First-principles data

Ru migration by the interstitial mechanism in Nb (space group Im-3m) was studied in PBEsol on r2SCAN geometries (remark: not checked against measurements), where its E_sol of Ru at the highest saddle point (μ_Ru = E_bulk) equals 2.88 eV.
Within RPBE on r2SCAN geometries, W migration by the interstitial mechanism in MoSi2 (space group I4/mmm) (remark: not checked against measurements; may not be converged with the cell's size) is found to have an E_sol of W at the highest saddle point (μ_W = E_bulk) of 8.85 eV.
Within DFT-r2SCAN, Pt interstitial migration in tetragonal WSi2 (space group I4/mmm, no. 139) (remark: not checked against measurements; may not be converged with the cell's size) is found to have an E_sol of Pt at the highest saddle point (μ_Pt = E_bulk) of 7.92 eV.
Within optB86b-vdW on r2SCAN geometries, Cu interstitial migration in cubic W (space group Pm-3n, no. 223) (remark: not checked against measurements) is found to have an E_sol of Cu at the highest saddle point (μ_Cu = E_bulk) of 6.30 eV.
Within RPBE on r2SCAN geometries, W interstitial migration in hexagonal ZrB2 (space group P6/mmm, no. 191) (remark: not checked against measurements; may not be converged with the cell's size; a lower path may be missing) is found to have an E_sol of W at the highest saddle point (μ_W = E_bulk) of 14.44 eV.
Within PBEsol on r2SCAN geometries, Co interstitial migration in tetragonal Ta (space group P42/mnm, no. 136) (remark: not checked against measurements) is found to have an E_sol of Co at the highest saddle point (μ_Co = E_bulk) of 2.34 eV.
Mn interstitial migration in hexagonal Ti (space group P63/mmc, no. 194) was studied in PBEsol on r2SCAN geometries (remark: not checked against measurements), where its E_sol of Mn at the highest saddle point (μ_Mn = E_bulk) equals 1.35 eV.
Within optB86b-vdW on r2SCAN geometries, Co interstitial migration in hexagonal TiB2 (space group P6/mmm, no. 191) (remark: not checked against measurements; may not be converged with the cell's size) is found to have an E_sol of Co at the highest saddle point (μ_Co = E_bulk) of 7.03 eV.